First-principles data

Si-H bond cleavage in Si(SiH₃)₃-H (Si cluster model) by aqueous F⁻, 1 M etchant, 4 more waters treated explicitly, associative channel; ωB97M-V/C-PCM//B3LYP-D4 (remark: this method missed its lab check); Gibbs energy barrier at 25 °C (largest rise from the reactants or any minimum reached first) 129.2 kJ/mol; log10 of the Eyring rate per bond in s⁻¹ (25 °C, 1 mol/L of etchant) -9.8
amorphous phase of In-Ga-Zn-O with 1:2:1 cation stoichiometry, O atom (of a hydroxyl; neighbours Ga at 1.99 Å (which has 5 O), Zn at 2.25 Å (4 O), In at 2.28 Å (6 O); H at 1.003 Å; 1.0 Å from the defect) at interstitial H (charge +1; as a hydroxyl; nearest metals Zn at 2.3 Å, In at 2.4 Å, Ga at 2.6 Å, In at 2.6 Å and Ga at 2.8 Å), broadening of 1 eV, energy axis shifted so the ZnO peak matches experiment; r2SCAN with a full core hole (remark: not checked against measurements; a learned potential made the glass); peak cross-section of the O K-edge absorption (1st of 3 peaks) 1.13 Mb; peak cross-section of the O K-edge absorption (2nd of 3 peaks) 1.38 Mb; peak cross-section of the O K-edge absorption (3rd of 3 peaks) 0.46 Mb
oxidation of the Si–Si bond in the silicon cluster model SiH₂F-SiH₃ by ClO⁻ in aqueous solution, 3 additional explicit water molecules, 1 M etchant, stepwise oxidation; ωB97M-V/SMD//B3LYP-D4 (remark: this method missed its lab check; no saddle was found, so a constrained structure stands in for it); Gibbs energy of the first transition state relative to the separated reactants (Si-O forms, 25 °C) 40.7 kJ/mol
gaseous WCl4(NEt2), name: tetrachloro(diethylamido)tungsten; ωB97M-V//ωB97X-D3(BJ) (remark: not checked against measurements); adiabatic electron affinity 3.00 eV
diamond-cubic Ge (Fd-3m), vacancy of Ge next to interstitial H, at the measured lattice, charge -2, spin 1/2, about Cs symmetry, nucleus: Ge with 4 Ge at 2.46 to 2.54 Å, 2.54 Å from the atom with the most spin, mean of 2 alike; r2SCAN on HSE06 geometries (remark: probably depends on the cell's size; sensitive to the k-mesh); net spin on the atom (in its Voronoi cell) 0.063 electrons
amorphous In-Ga oxide (In:Ga = 2:1), In atom (bonded to 5 O; 3.33 Å from the defect) at interstitial H (charge +1; as a hydroxyl; nearest metals In at 2.5 Å, In at 2.6 Å, Ga at 2.6 Å, In at 3.0 Å and In at 3.3 Å); r2SCAN meta-GGA (remark: not checked against measurements; a learned potential made the glass; without the cell's charged background, about 0.2 eV higher per unit of positive charge; with the core hole its sign may differ); initial-state In 1s binding-energy shift (relative to its element's mean in the defect-free film) 0.20 eV; initial-state In 1s binding-energy shift (relative to the same atom without the defect) 0.07 eV
theta-Al2O3 (C2/m), N on O's site next to a vacancy of Al, charge -2, spin 1, on the Al site with 4 O at a mean 1.77 Å and the O site with 3 Al at a mean 1.83 Å, about Cs symmetry, nucleus: Al with 4 O at 1.75 to 1.81 Å, 4.05 Å from the atom with the most spin; PBEsol on HSE06 geometries (remark: the isotropic part lacks core polarization); isotropic ²⁷Al hyperfine coupling a 6.88 MHz; axial ²⁷Al hyperfine coupling b (A∥ = a + 2b) 0.88 MHz
Ir(111), with a quarter layer of O in fcc hollows (2×2), Co atom (bonded to 3 C and N, and to 2 Ir of the surface) of intact adsorbed Co(CO)3(NO), coverage 0.98 per nm²; r2SCAN ΔSCF on r2SCAN+rVV10 geometries (remark: not checked against measurements; partly dissociated, with a bond stretched by over 18%; at best metastable, as a reacted form is lower; less sure for a transition metal in a compound); core-level Co 2p3/2 binding-energy shift (relative to Co bonded to N and 3 C in gaseous Co(CO)3(NO), after adding the adsorbate-free surface's work function) -2.59 eV; initial-state part of the Co 2p3/2 shift (relative to Co bonded to N and 3 C in gaseous Co(CO)3(NO), after adding the adsorbate-free surface's work function) 0.35 eV; final-state (screening) part of the Co 2p3/2 shift (relative to Co bonded to N and 3 C in gaseous Co(CO)3(NO), after adding the adsorbate-free surface's work function) -2.94 eV
Ti diffusion along the Σ7 (21-30)[0001] symmetric tilt grain boundary in hcp Ru; r2SCAN meta-GGA (remark: this method missed its lab check); activation energy including any defect formation (along [4-510]) 3.85 eV
otherwise clean GaP(001)(2×4) terminated by heterodimers, reaction AsH3(g) + Cl* → AsH2* + HCl(g) (exchange with a surface group; the molecule's H atom bonds to the surface group's Cl atom, and the rest of the molecule stays on the surface) at a surface Ga atom, adsorbate on an adjacent P: H, cell area: 2.36 nm²; rev-vdW-DF2//r2SCAN+rVV10 (remark: not checked against measurements; the barrier may be largely the molecule's release from another site); activation barrier (from the adsorbed state) 1.06 eV; transition-state energy (relative to the separated reactants) 0.43 eV; reverse barrier (from the adsorbed state) 1.16 eV; overall barrier (largest rise from any state to a later one, desorption included) 1.26 eV
Re_Ti in a-Ti₃₅Al₁₅N₅₀, avg. over sites; r2SCAN meta-GGA (remark: not checked against measurements; a learned potential made the glass; some hops don't start from their lowest state; sites were chosen for an easy hop of the host's atom); barrier to hop into a neighbouring Ti vacancy 0.66 eV
HfO₂ (amorphous) contacted on both sides by TiN(001), added F atom (bonded to 1 Ti at 2.03 Å and 2 Hf at 2.10 to 2.24 Å; 1.7 Å into the amorphous HfO2 from the electrode's outer plane) at interstitial F (1.7 Å into the amorphous HfO2 from the electrode's outer plane) in a stack; PBEsol ΔSCF on r2SCAN geometries (remark: atoms' shifts narrowly missed their lab check; one small model of the interface; the stack has a lower, rebuilt form; includes a wider rearrangement of the stack; atoms move off their sites; the oxide's binding energies are probably too high); core-level F 1s binding energy (from the Fermi level, calibrated to one measured line) 686.24 eV
aminated monoclinic HfO2(001), with 3.8 bridging NH2 and 3.8 bridging OH per nm², then modified (added HCl: 1.9 per nm²), recoil ejection of HfCl from the surface, outward-normal kick to the whole HfCl group incl. shared ligands, 6 Hf-O and 1 Cl-Hf bonds to the surface, Hf 3.18 Å below the highest atom, 1.06 nm² cell, 0 K, one trajectory, 25.11 eV recoil, departing fragment = kicked atoms plus ligands that stayed on them, minus any that broke away; r2SCAN molecular dynamics (remark: may be off, as the trajectory didn't conserve energy well); force pulling the departing fragment back (at 104.8 fs) 4.79 eV/Å; force pulling the departing fragment back (at 133.3 fs) 2.26 eV/Å; force pulling the departing fragment back (at 167.43 fs) 1.30 eV/Å; force pulling the departing fragment back (at 204.72 fs) 3.77 eV/Å; force pulling the departing fragment back (at 255.43 fs) -0.26 eV/Å; force pulling the departing fragment back (at 309.36 fs) -1.38 eV/Å
amorphous InZnO_x (In/Zn = 1/2), Zn atom (bonded to 4 O; 3.21 Å from the defect) at an O vacancy (charge +2; the missing O was bonded to 3 Zn; nearest metals Zn at 2.1 Å, Zn at 2.2 Å, Zn at 2.8 Å, Zn at 2.8 Å and Zn at 3.2 Å); r2SCAN meta-GGA (remark: not checked against measurements; a learned potential made the glass; without the cell's charged background, about 0.2 eV higher per unit of positive charge; with the core hole its sign may differ); initial-state Zn 1s binding-energy shift (relative to its element's mean in the defect-free film) 0.27 eV; initial-state Zn 1s binding-energy shift (relative to the same atom without the defect) -0.03 eV
amorphous phase of Ta₂O₅, one Kr atom, most favorable site in one cell, center to nearest glass atom 2.49 Å before insertion, shortest contact after insertion 2.79 Å for Kr–O; r2SCAN+rVV10 (remark: not checked against measurements; a learned potential made the glass); solution energy (from the free gas, negative if bound) 0.52 eV; zero-point correction to the solution energy 0.02 eV
the gas-phase protolysis Al(CH3)2(NH2) + NH3 → Al(CH3)(NH2)2 + CH4; r2SCAN-D4//ωB97X-D3(BJ); reaction enthalpy at 298 K -92.3 kJ/mol
amorphous InGaO_x (In/Ga = 1/2), In atom (neighbours O at 2.03, 2.14, 2.16, 2.16, 2.20 and 2.34 Å; nearest metal Ga at 2.99 Å; 3.33 Å from the defect) at interstitial H (charge +1; as a hydroxyl; nearest metals Ga at 2.6 Å, Ga at 2.6 Å, Ga at 2.7 Å, Ga at 3.1 Å and In at 3.3 Å); LAK on r2SCAN geometries (remark: such values missed their lab check, which had only other elements; a learned potential made the glass; includes a lasting rearrangement of the glass); quadrupole coupling C_Q of ¹¹⁵In 208 MHz; field-gradient asymmetry η 0.79
tetragonal Al₂Cu (I4/mcm), randomly distributed substitutional Pt on Cu sites, 2.9 defects per 100 lattice sites, i.e. 9% of the Cu sublattice, static lattice, directionally averaged; PBEsol + Kubo-Greenwood; residual resistivity 5.6 μΩ cm; residual resistivity per defect concentration 2.0 μΩ cm per % of sites
monoclinic Ga₂O₃, Li_Ga, charge -1, spin 1/2, on the Ga site with 4 O at a mean 1.84 Å, about Cs symmetry, nucleus: Ga with 4 O at 1.78 to 1.88 Å, 3.48 Å from the atom with the most spin, mean of 2 alike; r2SCAN on HSE06 geometries (remark: the sign means little, as η is near 1); quadrupole coupling eQVzz/h of ⁶⁹Ga 22.4 MHz
interstitial W atom in normal-density a-SiO₂ generated by bond switching, q = 0, average of the lowest-energy sites of the cells; DD-PBE0 on r2SCAN geometries (remark: not checked against measurements; the glass is a bond-switching model; this method may prefer other sites); solution energy (against a free W atom) -0.82 eV
a Si vacancy near the interface of SiO2 on Si(001) (model 3), 4.9 Å into the Si from interface 1, at a site bonded to 4 Si; HSE06 hybrid DFT (remark: one site in one model; a nearby site is lower; a lower state of another sort isn't counted; a broken-symmetry spin state; this method missed its lab check); transition level above valence band of Si (+1/0) 0.12 eV; transition level below conduction band of Si (+1/0) 1.00 eV; transition level above valence band of amorphous SiO2 (+1/0) 3.54 eV; transition level below conduction band of amorphous SiO2 (+1/0) 3.93 eV; transition level above valence band of Si (0/-1) 0.66 eV; transition level below conduction band of Si (0/-1) 0.47 eV
α-cristobalite SiO₂(101) surface with 4.9 single silanol groups/nm², reaction O-Ta(OEt)4* + H2O → O-Ta(OH)(OEt)3* + EtOH (co-reactant's ligand exchange; following O-H* + Ta(OEt)5 → O-Ta(OEt)4* + EtOH; the grafted Ta is bonded to one O and one OH of the surface), 1.63 nm² surface cell; r2SCAN+rVV10 (remark: not checked against measurements); adsorption energy before reaction (negative if bound) -0.90 eV; reaction energy (from the separated reactants to the separated products) 0.67 eV; reaction energy (from the separated reactants to the separated products, at the best site found) 0.09 eV; reaction energy (from the separated reactants to the adsorbed products, before desorption) -0.61 eV; desorption energy of the gaseous product 1.28 eV
tetragonal TaP (I4₁md), freestanding 0.57 nm thick membrane with (001) surface orientation, made, 4 atomic planes, different top and bottom terminations (top: Ta), ordered array of 9 F adatoms per nm² on the upper surface, at 300 K, current flow in the better-conducting in-plane ⟨100⟩ direction; PBEsol on rescaled r2SCAN geometries (remark: not checked against measurements; for the clean film: functionals differ widely on its moments); ratio to the clean film's ballistic conductance (along the same crystal direction) 1.04
cubic OsSi (Pm-3m), suspended 0.94 nm diameter [111]-oriented nanowire, wire stoichiometry Os₁₄Si₁₄, 28 atoms in the 1D unit cell; r2SCAN meta-GGA (remark: not checked against measurements); excess energy over the bulk crystal (0 K) 0.797 eV/atom; excess energy per nominal surface area (0 K) 2.37 J/m²
AlN(0001) slab with its topmost Al atoms present as 75% Al–NH₂ and 25% Al–NH₃, band of the wag of NH2 bonded to Al (mixed with the torsion of NH2 bonded to Al; the 3rd highest in wavenumber of 4 such; 3 modes per cell), 1.0 nm² supercell; r2SCAN+rVV10 (remark: not checked against measurements; the slab has an unscreened polarization field); infrared intensity (per cell, field normal to the surface) 1.6 km/mol
Si_C near the 4H-SiC(11-20)/SiO₂ interface, 0.5 Å inside the 4H-SiC as measured from interface 1, site with 4 bonds to Si; HISS (remark: one site in one model; includes a wider rearrangement of the stack; involves a charge that breaks a bond of the interface's own; the same calculation in HSE06 missed its lab check); transition level above valence band of 4H-SiC (0/-2) 3.55 eV
bare C54-TiSi2(001), surface Ti atom (bonded to 8 Si, and to P of the adsorbate; level with the adsorbate-free surface's top heavy atom) beside reacted PCl3 (split into P (on Si and Ti) and 3 × Cl (on Ti)), coverage 0.64 per nm²; PBEsol ΔSCF on r2SCAN+rVV10 geometries (remark: its lab check passed, but had no case like this; the thin slab distorts; the surface is metastable, as it has a lower form; its calibration, in a metal, may not carry over; other products may be lower); core-level Ti 2p3/2 binding energy (from the Fermi level, calibrated to one measured line) 453.80 eV
bare Mo(110), gain peak (mostly the antisymmetric deformation of CH3 bonded to Al) in the infrared difference spectrum (after less before, reacting groups only, field normal to the surface, 20 cm-1 line width) of the step AlMe3 → AlMe2* + Me*, 1.1 nm² cell; r2SCAN+rVV10 (remark: not checked against measurements; the product may have lower forms); infrared intensity gained (per cell, as that of one line of the same height) 3.0 km/mol
amorphous La2Si2O7, reaction La-O + H2 → La-H + H-O of one molecule with one La-O bond, at one 2.36 Å bond picked for a low transition state and for a low product, with the attacked La bonded to 7 O, and the leaving O to 3 La at angles of 109° and 110° to the bond; r2SCAN+rVV10 (remark: a learned potential made the glass; the attacked bond doesn't fully break); zero-point correction to the transition-state energy (relative to the free gas and the empty glass) 0.08 eV
adsorbed H₂O on Si-terminated NbSi₂(10-12) carrying 13.7 pre-adsorbed O per nm², 1.53 nm² surface supercell; rev-vdW-DF2 (remark: the surface itself rearranges; the layer rearranges into a lower form than its reference; the layer has a lower arrangement that the search missed; may include a further rebuilding of the surface); shortest bond from adsorbate O to surface Si 1.88 Å; longest O-H bond length within the adsorbate 1.02 Å
OsAl (Pm-3m), La on Al's site; r2SCAN meta-GGA (remark: not checked against measurements); solution energy (against bulk La and bulk Al) 4.10 eV
I transfer from adsorbed CH₃CH₂I to the surface, leaving adsorbed C₂H₅, on Rh(111) already bearing 1.9 MeCp ligands per square nanometer, 1.57 nm² surface supercell; rev-vdW-DF2 (remark: this method missed its lab check on clean surfaces' barriers; the clean surface's cell may differ in width); energy of the transition state less that on the clean surface, both relative to the gas 0.16 eV